At the r2SCAN level, stannite-type Cu2HgGeTe4 shows a unit cell dimension a of 6.193 Å and a length of lattice vector c of 11.97 Å. Measurements on it find a = 6.114, c = 11.928 Å (stannite, 300 K).

At the r2SCAN level, BaLa2SnO6 (001) (P21/c) (17.4 Å thick layer) shows an electron affinity (EA) of 0.77 eV.

According to r2SCAN, a (111)-oriented film of YbSn3 (roughly 11 Å in thickness, outermost Sn sites occupied by In) has an electron work function of 3.72 eV.

According to PET-OMat-S+D3(BJ) (machine-learned potential), Ag3AsS4 (I-42m) has a G_H of 11.34 GPa, a VRH Young's modulus of 32.01 GPa, a C11 of 69.25 GPa, a C12 of 57.25 GPa, a C13 of 54.82 GPa and a C33 of 67.37 GPa.

According to PBEsol, the (010) surface of In2F3 (C2/m) (4.3 Å film) has an electron affinity (EA) of 3.72 eV.

At the TM level, the (11-20) surface of SrPdP (P63/mmc) (8.2 Å film) (remark: doubtful: it includes the strain energy of another functional's geometry) shows a surface energy of 1.22 J/m².

According to MACE-MPA-0 (machine-learned potential), TiNbPd14 (Cmmm) has a formation energy of -0.32 eV per atom.

According to HSEsol, a La-on-Nb substitution in anti-NiAs-type niobium nitride (substitution level 1/18) has a D(E) averaged from about 0.4 eV below to about 0.4 eV above E_F of 0.210 states/eV per atom.

According to LDA, CaTl3 (111) (Pm-3m) (11.0 Å thick layer) has a theoretical bandgap energy of 0.00 eV. Experimentally, bulk CaTl3 (Pm-3m) has a band gap of 0 eV (a metal, no gap).

At the r2SCAN+D3(BJ) level, Ba2HfO4 (001) (I4/mmm) (6.7 Å thick layer) shows a surface energy of 0.74 J/m².

At the r2SCAN level, a (11-20) film of Gd2O3 (about 7 Å thick) shows an E_vac − E_VBM of 4.21 eV.

According to vdW-DF-cx, Sr2Pd4Sn3As (P-4m2) has a D(E) averaged from about 0.4 eV below to about 0.4 eV above E_F of 0.480 states/eV per atom.

At the MACE-MPA-0 (machine-learned potential) level, Cd substituting for Ga in LaRu2Ga2B (P4/mmm) (1 in 8) shows a substitution energy E_sub of 1.36 eV.

According to r2SCAN+D3(BJ), Te substituting for Se in FeRhSe2 (P-4m2) (25% Te) has a D(E) averaged from about 0.4 eV below to about 0.4 eV above E_F of 0.537 states/eV per atom.

According to HSE06, Cd2ZnSe3 (010) (Imm2) (6.3 Å thick layer) has an E_vac − E_VBM of 5.99 eV.

At the r2SCAN level, YbPdBi (110) (F-43m) (9.4 Å thick layer) (remark: doubtful) shows a surface energy of 0.92 J/m².

At the HSE06 level, Ru5Pt2 (010) (Immm) (3.8 Å thick layer) (remark: doubtful: it includes the strain energy of another functional's geometry) shows a surface energy of 2.86 J/m².

At the r2SCAN+D3(BJ)-ATM level, the (11-20) surface of CaScCu2Ga2 (P-3m1) (8.6 Å film) shows a surface energy of 1.67 J/m².

According to HSE06, WIr2Al (110) (P4/mmm) (10.0 Å thick layer) has a theoretical bandgap energy of 0.00 eV.

At the HSE06 level, Ni3Fe (0001) (P63/mmc) (6.0 Å thick layer) (remark: doubtful: the result may have an error that comes from the set-up or the analysis) shows an electron work function of 4.80 eV.

At the MACE-MPA-0 (machine-learned potential) level, Ca3YHf2As6 (010) (C2/m) (17.8 Å thick layer) shows a surface energy of 0.96 J/m².

At the WC level, Sc3BiSbTe (C2) shows a D(E) averaged from about 0.4 eV below to about 0.4 eV above E_F of 0.489 states/eV per atom.

At the PBEsol level, RhPd5 (101) (P4/mmm) (5.3 Å thick layer) shows an electron work function of 5.13 eV.

According to r2SCAN, Sb substituting for S (site 1 of 2) in SrCa5S6 (C2/m) (1 in 18) has a total spin moment m_s of the cell of 1 Bohr magnetons and a maximum site-projected spin moment of 0.465 Bohr magnetons.